crystal	symmetry	system	method	remark	result
CdHg3Zn4Te8	P3m1	-	r2SCAN meta-GGA	doubtful	direction-averaged lattice contribution to the thermal conductivity at 300 K 1.236 W/mK; in-plane (⊥ c) lattice thermal conductivity at 300 K 1.498 W/mK; c-axis lattice thermal conductivity at 300 K 0.714 W/mK; average lattice thermal conductivity of the isotopically pure crystal at 300 K 1.253 W/mK
Sr2LaNbO6	Fm-3m	-	r2SCAN meta-GGA	without LO-TO splitting	top zone-centre optical mode 844 1/cm
KRbNaBiF6	F-43m	-	HSE06+BSE	-	binding energy of the first direct exciton 1.938 eV; excitation energy of the lowest-lying bright excitonic state 4.429 eV; RI at 589 nm (incl. excitons) 1.634
CsRbH2S2	Pm	-	MACE-MPA-0 (machine-learned potential)	-	V/N 29.9 A^3/atom
ScAlO3	R-3c	-	DFT-LDA	without LO-TO splitting	top zone-centre optical mode 777 1/cm
Ni3Zn3Si	R-3m	-	DFT (PBEsol)	-	Voigt–Reuss–Hill shear modulus 50.00 GPa; E_VRH 135.6 GPa; elastic constant C11 276.2 GPa; elastic constant C12 124.8 GPa; elastic constant C13 86.22 GPa; elastic constant C33 271.2 GPa
BaSrPCl	R3m	-	PBEsol+D3(BJ)	-	theoretical Eg^dir 1.101 eV
ordered In0.2Al0.8P	I-4	-	DFT (PBEsol)	-	wavenumber of the lowest-lying optical phonon at the Brillouin zone centre (negative if imaginary) 107.2 1/cm; mean high-frequency relative permittivity 8.792; polarization-averaged long-wavelength refractive index 2.965
chalcopyrite ZnSiN2	-	+1% biaxial strain in the (110) plane	PET-OMat-S (machine-learned potential)	without LO-TO splitting	top zone-centre optical mode 847 1/cm
InAl3NSb3	R3m	-	r2SCAN meta-GGA	-	ρ_calc 4.873 g/cm³; average distance from each atom to its closest neighbor 2.278 Å; a 8.175 Å; lattice constant c 10.15 Å; average distance from the N site to its 4 nearest neighbors 2.075 Å
Ba2HfTaO6	Fm-3m	-	r2SCAN meta-GGA	-	V/N 14.1 A^3/atom
ordered In0.8Ga0.2Sb	I-4	-	PET-OMat-S (machine-learned potential)	without LO-TO splitting	top zone-centre optical mode 185 1/cm